First-principles data

Task: estimate the RPBE result for Pd hopping along the Cu/TiN coincidence interface (Cu(111) ∥ TiN(111), N-terminated) (domain-matched at 4:3 surface unit cells, 30° twist, TiN carrying strains of -2.4% and -2.4%) (remark: the same calculation in r2SCAN missed its lab check; an idealized interface).
Answer: migration barrier of the pair of substitutional Pd and a vacancy on Cu sites (along [-101]) 0.77 eV and migration barrier of the pair of substitutional Pd and a vacancy on Cu sites (along [1-21]) 0.77 eV